Calculated properties

formula  space group  case  functional  calculated bandgap energy [eV]  experiment
IrBO₃  R-3c  -  RS-DDH  3.22  -
ilmenite-type LiNbO₃  -  -  PBE0  6.28  LiNbO3 (trigonal, R3c): band gap = 4.2 eV (single crystal)
Cu3AuSn6  R-3m  -3% uniaxial strain along [0001], other dimensions held  HSE06  0.00  -
C40 TaSi₂  -  +1% [11-20] uniaxial strain  PBEsol  0.00  unstrained TaSi2 (P6222): band gap = 0 eV (a metal, no gap)
9R perovskite BaSiO₃  -  +1.5% biaxial strain in (0001), no Poisson relaxation  HSE06  4.97  -
NiAl5  P-3m1  -  MN12-SX  0.00  -
PdCu₄Mg₃Zn  Fmm2  -  HSE06  0.00  -
W₃Se₃S₂Te  Cm  [100]–[010] shear strain: +6.75%  HSE06+D3  1.39  -
CsRbLi₂Cd₂Te₄  C222  -  HSE06  2.32  -
CrOCl  -  ultrathin sheet, uniaxially strained in-plane by +1%, normal to a shortest lattice vector  LAK  1.90  -
Ti₂SnSe₆  P-31m  at 0.5 GPa  HSE06+D3(BJ)  0.00  -
Mo3Ru2  R-3m  -  HISS  0.00  -